compound  space group  system  functional  result
YPd  Cmcm  -1.2% [010] uniaxial strain  hybrid DFT (HSE06)  DOS within ~0.2 eV of EF 0.539 states/eV per atom; average Fermi velocity 5.587 10⁵ m/s; E(ε) − E(0) 0.781 meV atom⁻¹; σ (uniaxial, tension positive) -0.938 GPa
W2MoSi6  Fmmm  -  PET-OMAD-S (machine-learned potential)  cell volume per atom 13.3 Å³ per atom